Compound, Space group, Functional, Result
CaSr2Ba3, Pm, PBEsol, calculated density 3.285 g/cc; mean nearest-neighbour distance 4.158 Å; unit-cell parameter a 7.263 Å; b 6.894 Å; c lattice constant 7.295 Å; β (conventional cell) 119.8 degrees
SnLaCsF6, P321, r2SCAN, calculated density 5.321 g/cc; mean nearest-neighbour distance 2.358 Å; unit-cell parameter a 6.885 Å; c lattice constant 7.670 Å; average distance from Sn to its 6 nearest neighbors 2.456 Å
Al12W3Ta, Immm, r2SCAN, calculated density 7.275 g/cc; mean nearest-neighbour distance 2.679 Å; unit-cell parameter a 5.394 Å; b 8.283 Å; c lattice constant 10.79 Å; average distance from Ta to its 12 nearest neighbors 2.793 Å
AuCs5AsP, R3m, HSE06, calculated density 5.061 g/cc; mean nearest-neighbour distance 3.229 Å; unit-cell parameter a 6.230 Å; c lattice constant 28.33 Å; mean nearest-neighbor distance d_NN(As) 2.531 Å; mean nearest-neighbor distance d_NN(P) 2.385 Å
HfAg2Ba2S5, P-1, PBEsol, calculated density 6.018 g/cc; mean nearest-neighbour distance 2.627 Å; average distance from Ag to its 4 nearest neighbors 2.604 Å
BaSrMg12Zn8, P-6m2, r2SCAN, calculated density 3.654 g/cc; mean nearest-neighbour distance 2.823 Å; unit-cell parameter a 7.789 Å; c lattice constant 8.993 Å; average distance from Ba to its 18 nearest neighbors 3.721 Å; average distance from Sr to its 18 nearest neighbors 3.710 Å
Al5PtNiCo2Ru, Amm2, r2SCAN, calculated density 8.100 g/cc; mean nearest-neighbour distance 2.486 Å; unit-cell parameter a 3.040 Å; b 4.050 Å; c lattice constant 20.23 Å; average distance from Ni to its 8 nearest neighbors 2.554 Å
Al2ScLu5N, I4mm, r2SCAN, calculated density 8.410 g/cc; mean nearest-neighbour distance 2.475 Å; unit-cell parameter a 6.535 Å; c lattice constant 9.133 Å; mean nearest-neighbor distance d_NN(Sc) 2.158 Å; mean nearest-neighbor distance d_NN(Lu) 2.294 Å
Ga4InAlTe3S3, Cm, HSE06+D3, calculated density 4.659 g/cc; mean nearest-neighbour distance 2.450 Å; unit-cell parameter a 16.94 Å; b 3.876 Å; c lattice constant 10.21 Å; β (conventional cell) 107.0 degrees
Cu3CoAlTa, R3m, r2SCAN, calculated density 9.951 g/cc; mean nearest-neighbour distance 2.489 Å; unit-cell parameter a 4.688 Å; c lattice constant 12.03 Å; average distance from Co to its 6 nearest neighbors 2.420 Å; average distance from Cu to its 6 nearest neighbors 2.369 Å
Zn4Ag3CuHf4Mg4, P-43m, r2SCAN, calculated density 8.694 g/cc; mean nearest-neighbour distance 2.791 Å; unit-cell parameter a 6.533 Å; average distance from Cu to its 8 nearest neighbors 2.774 Å; average distance from Ag to its 8 nearest neighbors 2.848 Å
La2Y2Al3Ga, P-4m2, r2SCAN, calculated density 4.980 g/cc; mean nearest-neighbour distance 3.197 Å; unit-cell parameter a 5.223 Å; c lattice constant 7.410 Å; average distance from Al to its 8 nearest neighbors 3.205 Å; average distance from Ga to its 8 nearest neighbors 3.194 Å
Rh3IrRu2Zr2, Fmmm, r2SCAN, calculated density 12.03 g/cc; mean nearest-neighbour distance 2.776 Å; unit-cell parameter a 7.841 Å; b 7.861 Å; c lattice constant 7.936 Å; average distance from Ir to its 12 nearest neighbors 2.786 Å
Y6Cu6InGe2, C2/m, r2SCAN, calculated density 6.448 g/cc; mean nearest-neighbour distance 2.688 Å; unit-cell parameter a 8.289 Å; b 13.43 Å; c lattice constant 5.514 Å; β (conventional cell) 99.54 degrees
ordered Mg0.6Cd0.2Zn0.2S0.6Se0.4, Cm, HSE06, calculated density 3.494 g/cc; mean nearest-neighbour distance 2.451 Å; unit-cell parameter a 13.56 Å; b 4.073 Å; c lattice constant 9.996 Å; β (conventional cell) 119.6 degrees
NiCu2V, I-4m2, r2SCAN, calculated density 8.373 g/cc; mean nearest-neighbour distance 2.536 Å; average distance from Ni to its 12 nearest neighbors 2.552 Å; average distance from Cu to its 12 nearest neighbors 2.552 Å